{"formula": "amorphous phase of In-Ga-Zn-O with 3:2:1 cation stoichiometry", "case": "O atom (bonded to 1 In and 2 Ga; 3.09 Å from the defect) at an O vacancy (charge 0; the missing O was bonded to 1 In, 1 Ga and 1 Zn; nearest metals Zn at 1.6 Å, Ga at 1.6 Å, In at 2.2 Å, Ga at 3.2 Å and Ga at 3.7 Å)", "xc": "r²SCAN", "remark": "not checked against measurements; a learned potential made the glass; with the core hole its sign may differ", "initial-state O 1s core-level binding energy shift relative to the O average in the defect-free film [eV]": 0.26, "O 1s binding energy shift in the initial-state approximation, relative to the same atom without the defect [eV]": -0.04}
{"formula": "Be at the Cu(111)/bcc Ta(110) coincidence interface", "case": "one solute atom per 0.78 nm², with Ta strained 3.1% and -2.7% to fit a 14:10 surface-cell match at 10.2° rotation", "xc": "PBEsol", "remark": "the same calculation in r2SCAN missed its lab check; an idealized interface, with no sites tried inside the Ta; the conductor would break within itself first", "ΔW_sep per solute atom (Rice-Wang), solute on the Cu fracture surface, negative for embrittlement [eV]": 0.25}
{"formula": "monoclinic HfO2", "sg": "P2_1/c", "case": "Br_{O} defect, charge +2, spin 1/2, on the O site with 3 Hf at a mean 2.08 Å, about C1 symmetry, nucleus: O with 3 Hf at 2.09 to 2.16 Å, 4.42 Å from the atom with the most spin", "xc": "HSE06", "remark": "this charge is never the stable one", "smallest-magnitude principal value of the ¹⁷O hyperfine tensor [MHz]": -0.45, "principal component of A(¹⁷O) with the second-largest magnitude [MHz]": -0.57, "¹⁷O HFC principal value A_ii (greatest in magnitude) [MHz]": -13.1, "A_iso^core(¹⁷O) [MHz]": 3.37}
{"formula": "hydroxylated (-111) surface of monoclinic ZrO2 with 4.5 bridging OH groups per nm²", "case": "C atom (bonded to 2 O, and to O and Zr of the surface) of intact adsorbed CO2, surface coverage 0.75 nm⁻²", "xc": "PBEsol ΔSCF on r2SCAN+rVV10 geometries", "remark": "its lab check passed, but had no case like this; a bond of the surface opens; less sure, as electrons probably drifted into a level that the hole pulls down", "C 1s binding energy (referenced to the vacuum level of the adsorbate-free surface, calibrated to one measured line) [eV]": 294.18}
{"formula": "TiSi2", "sg": "Cmcm", "case": "Nb migration by the vacancy mechanism, on Ti's site, paired with a vacancy of Ti, axes a < c < b, rich limits set by the pure elements or spontaneous vacancies, ignoring other compounds", "xc": "r²SCAN", "remark": "this method missed its lab check; an upper bound; diffusion in real samples may be far faster", "E_a for diffusion, equilibrium c_v, Ti-rich [eV]": 8.06, "E_a for diffusion, equilibrium c_v, Si-rich [eV]": 6.65}
{"formula": "amorphous In-Ga-Zn oxide (In:Ga:Zn = 1:3:6)", "case": "O atom (bonded to 2 Ga and 1 Zn; to 2 Ga and 2 Zn without the defect; 3.04 Å from the defect) at interstitial H (charge +1; as a hydroxyl; nearest metals Ga at 2.2 Å, Zn at 2.3 Å, Zn at 2.3 Å, Zn at 2.7 Å and Zn at 2.8 Å)", "xc": "r²SCAN", "remark": "not checked against measurements; a learned potential made the glass; includes a lasting rearrangement of the glass; without the cell's charged background, about 0.2 eV higher per unit of positive charge; with the core hole its sign may differ", "initial-state O 1s core-level binding energy shift relative to the O average in the defect-free film [eV]": 0.61, "O 1s binding energy shift in the initial-state approximation, relative to the same atom without the defect [eV]": -0.44}
{"formula": "amorphous phase of In-Ga-Zn-O with 4:1:1 cation stoichiometry", "case": "In atom (bonded to 6 O at 2.07 to 2.32 Å), defect-free, melt-quenched sample 7", "xc": "LAK on r2SCAN geometries", "remark": "such values missed their lab check, which had only other elements; a learned potential made the glass", "indium-115 quadrupolar coupling C_Q [MHz]": 131}
{"formula": "HfO2-on-SiO2 dielectric stack on the (001) surface of silicon", "case": "O atom (bonded to 2 Si at 1.60 to 1.68 Å with an angle of 146°; 2.5 Å from the defect's centre; at the Si/SiO2 interface at the channel's upper face) at interstitial H (charge +1; 0.9 Å into the Si from the Si/SiO2 interface at the channel's upper face) in a stack", "xc": "HSE06", "remark": "one small model of the interface", "ground-state O partial charge from intrinsic atomic orbitals [e]": -0.88}
{"formula": "polar orthorhombic (Pca21) HfO2 with Y on 6.25% of the cation sites and compensating vacancies on 1.56% of the O sites", "case": "(111) film at -2% biaxial strain, one quasi-random Hf30Y2O63 cell, uniform polarization reversal with oxygen crossing the cation planes, through Pbcm", "xc": "PBEsol", "remark": "not checked against measurements", "polarization reversal barrier [meV per formula unit]": 152.4, "energy of the switched state referenced to the as-built state, dopants staying on the same sites [meV per formula unit]": 8.7, "spontaneous polarization P_s (half the switched charge along c) [μC/cm²]": 66.2}
{"formula": "amorphous phase of In-Ga-Zn-O with 4:2:3 cation stoichiometry", "case": "O atom (bonded to 3 In; 3.07 Å from the defect) at an O vacancy holding one H (charge -1; as H on metal; the missing O was bonded to 1 In, 1 Ga and 2 Zn; nearest metals Ga at 1.7 Å, Zn at 1.9 Å, Zn at 1.9 Å, In at 2.6 Å and Ga at 3.2 Å)", "xc": "r²SCAN", "remark": "not checked against measurements; a learned potential made the glass; metals trap two of the electrons, and in HSE06 such forms are almost never as stable as charge +1; without the cell's charged background, about 0.2 eV higher per unit of positive charge; with the core hole its sign may differ", "initial-state O 1s core-level binding energy shift relative to the O average in the defect-free film [eV]": -0.07, "O 1s binding energy shift in the initial-state approximation, relative to the same atom without the defect [eV]": 0.18}
{"formula": "amorphous phase of In-Ga-Zn-O with 10:1:1 cation stoichiometry", "case": "In atom (bonded to 5 O at 2.02 to 2.24 Å), defect-free, melt-quenched sample 7", "xc": "r2SCAN with semicore states", "remark": "such values missed their lab check, which had only other elements; a learned potential made the glass", "indium-115 quadrupolar coupling C_Q [MHz]": -249}
{"formula": "MgZnO2 (Pmc21) with 6.25% of the Mg sites occupied by Ge (1.3×10²¹ cm⁻³)", "case": "ordered alloy phase, periodic dopants in the neutral charge state, lattice vectors of the r2SCAN-relaxed undoped host", "xc": "r²SCAN", "remark": "not checked against measurements", "mean stress-free linear lattice strain [%]": 0.210, "ε_a, dopant-induced strain along a with the cell relaxed [%]": -0.177, "lattice strain along b if the cell were freed [%]": -0.238, "c-axis strain ε_c for an unconstrained cell [%]": 1.045, "ratio of linear lattice strain to dopant concentration, ε/N [Å^3]": 1.59, "theoretical change in E_g due only to the lattice strain from the dopants [eV]": -0.035}